First-principles data

According to HSE06, a defect pair of a vacancy on the phosphorus sublattice and a tin-for-indium substitution in indium(III) phosphide (most stable configuration of each charge state) has a transition level above valence band (+2/0) of 0.79 eV, a pressure coefficient of the transition level's height above the valence band (+2/0) of -65 meV/GPa and a pressure coefficient of the transition level's depth below the conduction band (+2/0) of 154 meV/GPa. According to DD-PBE0 on r²SCAN geometries, interstitial Ni in amorphous In₂O₃ (mean over the most stable site of each cell) (remark: not checked against measurements; a learned potential made the glass; charge or spin leaves the guest in some cells; an electronic state is unsure; this method may prefer other sites) has a transition level above valence band (+3/+2) of 1.51 eV. At the r²SCAN with HSE06 band edges level, a potassium-for-gallium substitution in GaAl₃P₄ in P-43m, no. 215 (ordered phase of the alloy) shows a transition level above valence band (+1/0) of 0.60 eV and a transition level below conduction band (+1/0) of 1.71 eV. According to r2SCAN, a defect pair of a hydrogen interstitial and a beryllium-for-gallium substitution in β-gallia (most stable configuration of each charge state) (remark: one charge would lose its carrier to a band; not checked against measurements) has a transition level above valence band (+1/0) of -0.10 eV, a pressure coefficient of the transition level's height above the valence band (+1/0) of -9 meV/GPa and a pressure coefficient of the transition level's depth below the conduction band (+1/0) of 54 meV/GPa. According to r2SCAN, a rhodium-for-indium substitution in c-indium sesquioxide (In site, CN = 6 (O), d_avg = 2.18 Å, M = 1 μB (q = +1), 0 μB (q = 0)) (remark: this method missed its lab check) has a transition level above valence band (+1/0) of 0.96 eV and a transition level below conduction band (+1/0) of 0.71 eV. At the dielectric-dependent range-separated hybrid r²SCAN level, Sc substitutional at the Hf site of freestanding single-layer 1T-HfS₂ (remark: depends on the cell's size; such values missed their lab check) shows a transition level above valence band (+1/0) of 0.41 eV, a transition level below conduction band (+1/0) of 2.65 eV and a transition level relative to the vacuum level (+1/0) of -7.09 eV. At the G₀W₀@r²SCAN + r²SCAN+rVV10 relaxation energies level, a platinum interstitial in zinc telluride (remark: a lower state may be missing; spin-orbit coupling matters here, and is left out; less sure for a partly filled d or f shell; a charge may not be stable; not converged with the cell's size; not checked against measurements) shows a transition level above valence band (0/-1) of 2.52 eV and a transition level above valence band (-1/-2) of 2.50 eV. According to DD-RSH-CAM, substitutional iron in elemental silicon (remark: less sure for a partly filled d or f shell; this method missed its lab check) has a transition level above valence band (+1/0) of 0.13 eV and a transition level below conduction band (+1/0) of 0.96 eV. In the lab, Si (Fd-3m) shows a defect level above the valence band of 0.4 eV (for Fe, donor, heat-treatment centre attributed mostly to Fe) and a defect level below the conduction band of 0.75 eV (for Fe, donor, optical absorption or photoconductivity). At the DD-RSH-CAM + a hydrogenic model with r²SCAN's band mass level, interstitial Cu in InAl3P4 in P-43m (an ordered alloy) (remark: a lower state may be missing; less sure for a partly filled d or f shell; this method missed its lab check) shows a transition level above valence band (+1/0) of 2.47 eV and a transition level below conduction band (+1/0) of 0.08 eV. According to HSE06, a defect pair of a vacancy on the carbon sublattice and an aluminum-for-silicon substitution in 4H-carborundum in P6₃mc, no. 186 (hexagonal C site plus cubic (k) Si site, M(q = 0) = 1 μ_B, M(q = -1) = 0 μ_B) (remark: the spin is unsure) has a transition level above valence band (0/-1) of 2.42 eV and a transition level below conduction band (0/-1) of 0.72 eV. According to G₀W₀@r²SCAN + r²SCAN relaxation energies, a gold interstitial in α-quartz germanium oxide in P3₁21, no. 152 (remark: a lower state may be missing; spin-orbit coupling matters here, and is left out; less sure for a partly filled d or f shell; the host's gap may be too narrow; not converged with the cell's size; not checked against measurements) has a transition level above valence band (+1/-1) of 5.24 eV. According to DD-r²SCAN, a defect pair of a vacancy on the gallium sublattice and a silicon-for-arsenic substitution in gallium(III) arsenide (μ_tot(q = 0) = 0 μB, μ_tot(q = -1) = 1 μB) (remark: it has rearranged away from the named sites; the same atoms are lower as another defect; one charge is never the lowest (negative U)) has a transition level above valence band (0/-1) of 0.48 eV and a transition level below conduction band (0/-1) of 0.87 eV. At the HSE06 level, a defect pair of a strontium-for-hafnium substitution and a nitrogen-for-oxygen substitution in hafnium zirconate in Pc, no. 7 (ordered alloy, lowest-energy configuration for each charge state) (remark: not checked against measurements) shows a transition level above valence band (+1/0) of 2.18 eV, a pressure coefficient of the transition level's height above the valence band (+1/0) of 12 meV/GPa and a pressure coefficient of the transition level's depth below the conduction band (+1/0) of -1 meV/GPa. At the HSE06 level, a defect pair of a hydrogen interstitial and a vacancy on the hafnium sublattice in monoclinic hafnium dioxide (spin state with total moment 0 μB for defect charge +1 and 1 μB for defect charge 0, metastable form of the defect at charge +1) (remark: may be a broken-symmetry spin state; the host itself traps this carrier about as well) shows a transition level above valence band (+1/0) of 0.21 eV and a transition level below conduction band (+1/0) of 5.51 eV. According to DD-r²SCAN, a boron-for-silicon substitution in zircon-type hafnium orthosilicate (μ_tot(q = +1) = 2 μB, μ_tot(q = 0) = 1 μB) (remark: the same atoms are lower as another defect) has a transition level above valence band (+1/0) of 1.45 eV and a transition level below conduction band (+1/0) of 7.14 eV. According to r2SCAN, Bi on Al's site in alpha-Al2O3 in R-3c (net spin 0 μB at charge 0 and 1 μB at charge -1) (remark: this method missed its lab check) has a transition level above valence band (0/-1) of 6.29 eV and a transition level below conduction band (0/-1) of 0.86 eV. According to HISS, a defect pair of a carbon-for-oxygen substitution and an arsenic-for-silicon substitution in low quartz (silicon dioxide) (μ_tot(q = +1) = 0 μB, μ_tot(q = 0) = 1 μB) (remark: it has rearranged away from the named sites; the same atoms are lower as another defect; this method missed its lab check) has a transition level above valence band (+1/0) of 3.58 eV and a transition level below conduction band (+1/0) of 5.39 eV. According to DD-RSH-CAM, a molybdenum-for-titanium substitution in anatase titania (remark: less sure for a partly filled d or f shell) has a transition level above valence band (+2/+1) of 3.09 eV and a transition level below conduction band (+2/+1) of 1.57 eV. At the r2SCAN level, a defect pair of a hydrogen interstitial and substitutional magnesium in cubic diamond (carbon) (most stable configuration of each charge state) (remark: the spin is unsure) shows a transition level above valence band (+1/0) of 0.77 eV, a pressure coefficient of the transition level's height above the valence band (+1/0) of -2 meV/GPa and a pressure coefficient of the transition level's depth below the conduction band (+1/0) of 7 meV/GPa.